Computed values

Zn substituting for Ga (site 1 of 3) in Ga3Al4N7 (Cm) (1 in 6) was studied in HSE06, where its theoretical largest gap near E_F equals 3.705 eV and its theoretical E_LUMO − E_HOMO equals 0.000 eV.

Within TASK, the neutral Br vacancy (VBr) (6-fold site) in Tl5Br3I2 (#12) (supercell of 30 atoms) is found to have a theoretical largest gap near E_F of 2.368 eV and a theoretical E_LUMO − E_HOMO of 0.941 eV.